First-principles data

| Crystal | Theory | Remark | ΔE_ads from the free atom (negative = exothermic) [eV] |
|---|---|---|---|
| lone Mn adatom on 3% biaxially compressed Au(111) | RPBE | the same calculation in r2SCAN+rVV10 missed its lab check on metal adatoms; the adatom is metastable, as it's lower once it enters or rearranges the surface | -2.286 |
| Au_1 on Al(110) | RPBE | the same calculation in r2SCAN+rVV10 missed its lab check on metal adatoms | -3.493 |
| Ir_1 on Mo(100) | PBEsol | the same calculation in r2SCAN+rVV10 missed its lab check on metal adatoms | -8.651 |
| a single Bi adatom on Cu(100) | PBEsol | the same calculation in r2SCAN+rVV10 missed its lab check on metal adatoms | -3.662 |
| Al/1T-PtS₂ monolayer (single adatom) | HSE06+D3(BJ)//r2SCAN+rVV10 | the same calculation in r2SCAN+rVV10 missed its lab check on metal adatoms; the adatom is metastable, as it's lower once it enters or rearranges the surface | -2.555 |
| a single Mn adatom on Ru(0001) under 3% of biaxial compression | RPBE | the same calculation in r2SCAN+rVV10 missed its lab check on metal adatoms | -2.967 |
| a single Hf adatom on Pt(100) | r2SCAN+rVV10 | this method missed its lab check on metal adatoms | -9.793 |
| a single Bi adatom on Ta(110) | r2SCAN+rVV10 | this method missed its lab check on metal adatoms | -4.310 |
| individual Co adatom on Rh(111) in the presence of 0.25 ML of coadsorbed Cl | PBEsol | the same calculation in r2SCAN+rVV10 missed its lab check on metal adatoms; the added element's arrangement is assumed | -4.556 |